First-principles data

Calculations on Ag2GaIn6 (P-3m1, No. 164) with SOGGA yield a density of states within about 0.2 eV of the Fermi level of 0.386 states/eV per atom.
With rMS-RPBEl, we obtain for Yb2AgAuIn4 (Amm2) (-1.5% uniaxial strain along [010]) (remark: doubtful) a density of states within about 0.2 eV of the Fermi level of 0.319 states/eV per atom.
With DFT-PBEsol, we obtain for Co5Ge (P-3m1, No. 164) a density of states within about 0.2 eV of the Fermi level of 1.420 states/eV per atom, a spin polarisation near the Fermi level of -66.16 % and a largest spin moment on one atom of 1.666 μB.
Calculations on Al6IrNb4Rh (P-3m1, No. 164) with DFT-r2SCAN yield a lattice constant a of 5.186 Å, a lattice constant c of 7.934 Å, a density of 7.445 g/cm³ and a mean distance to the nearest neighbour of 2.600 Å.
Calculations on HfI2S2 (P-1, No. 2) (keeping the HfSe2I2 lattice) with revM06 yield a calculated smallest direct gap of 4.032 eV.
Calculations on As2In3Sb (Immm, No. 71) ((001) in-plane biaxial strain of +2%) with HISS yield a density of states within about 0.2 eV of the Fermi level of 0.476 states/eV per atom, an energy relative to the unstrained cell of 6.397 meV/atom and a mean in-plane stress, positive in tension of 1.845 GPa.
Calculations on N2NbTi (P4/mmm, No. 123) ((001) in-plane biaxial strain of -1.6%) with DFT-r2SCAN yield a lattice constant a of 3.022 Å, a lattice constant c of 4.356 Å, a density of 7.047 g/cm³, a mean distance to the nearest neighbour of 2.137 Å, a shortest distance from Ti to its first shell of neighbours of 2.137 Å and a longest distance from Ti to its first shell of neighbours of 2.178 Å.
With v2-sregTM, we obtain for NdAuAl (P-62m) (on the lattice of NdCuAl) a calculated band gap of 0.00 eV.
With DD-PBE0, we obtain for C10H10Br6IN2P (C2/m) a calculated band gap of 2.52 eV.
With TM, we obtain for Mg2PbCl6 (P-31m) (+1.5% biaxial strain in the (0001) plane) (remark: doubtful) a hole mass (harmonic mean over directions) of 1.285 m_e.
Calculations on C4Cl6 (C2/m, No. 12) with rVV10 yield a hole mass (harmonic mean over directions) of 1.894 m_e.
With DFT-HSE06, we obtain for Li4Zn3 (P6/mmm) a calculated band gap of 0.00 eV.
Calculations on Ge2HgS2Te (P-3m1, No. 164) (at a pressure of 1.5 GPa) with DFT-r2SCAN yield a volume of 21.8 Å³ per atom.
With DFT-PBEsol, we obtain for Hf2Si4TaTi (Pmmm, No. 47) a calculated band gap of 0.00 eV.
Calculations on Fe7Mn3Pd2Pt2 (P4mm, No. 99) with SevenNet-l3i5 (machine-learned potential) (remark: not the ground state) yield a volume of 12.5 Å³ per atom.
With PET-OMat-S (machine-learned potential), we obtain for NbPt2 (Fd-3m, No. 227) a bulk modulus of 234 GPa.